First-principles data

(010)-oriented orthorhombic BPS4 surface in I222, terminated by 2 S, with BP beneath
functional: r2SCAN+rVV10
surface energy: 0.14 J/m2

(100)-oriented CsCl-type GdCu surface, terminated by a half-occupied layer of Cu, with Gd beneath
functional: DFT-r2SCAN
surface energy: 1.43 J/m2

(01-12)-oriented Chevrel-phase YMo6S8 surface, S-terminated, with a half-occupied layer of S and Mo beneath
functional: DFT-r2SCAN
surface energy: 0.74 J/m2

orthorhombic cesium dysprosium cadmium telluride (CsDyCdTe3) in Cmcm, (021) face, terminated by a half-occupied layer of Dy, with Te beneath
functional: r2SCAN+rVV10
surface energy: 0.53 J/m2

MnCo5Al6 in Cmmm, (100) surface, ending in MnCo5Al6 over MnCo5Al6
functional: DFT-r2SCAN
surface energy: 2.08 J/m2

orthorhombic vanadium germanide (V5Ge) in Cmmm, (110) face, terminated by a half-occupied layer of Ge, with V beneath
functional: DFT-r2SCAN
surface energy: 2.54 J/m2

(10-10)-oriented trigonal Mg-Au compound Mg3Au surface in P-3c1, Mg-terminated, with MgAu beneath
functional: DFT-r2SCAN
surface energy: 0.95 J/m2

triclinic nickel vanadium oxide (NiVO3) in P-1, (010) face, O-terminated, with Ni beneath
functional: r2SCAN+U
surface energy: 1.30 J/m2